monoclinic Ti₂GeO₆ (C2); MACE-MPA-0 (machine-learned potential); elastic-constant Debye temperature T_D 313.9 K
Y4SbAsS3 (P-6m2); SevenNet-l3i5 (machine-learned potential); elastic-constant Debye temperature T_D 227.4 K
SnSiGe2 (Cm); DFT (PBE); elastic-constant Debye temperature T_D 323.0 K
monoclinic ordered In₀.₅Al₀.₅As₀.₅Sb₀.₅ (Pm); DFT (LDA); elastic-constant Debye temperature T_D 261.7 K